Calculated properties

crystal	method	remark	energy difference ΔE with respect to the wurtzite phase [meV atom⁻¹]
β-gallium(III) nitride	DFT (LDA)	doubtful: it includes the strain energy of another functional's geometry	5.48